{"compound": "Ag3RhCa4 (10-10)", "space_group": "#166", "system": "7.3 Å thick film", "method": "DFT-LDA", "remark": "doubtful: it includes the strain energy of another functional's geometry", "specific surface energy [J/m²]": 1.07}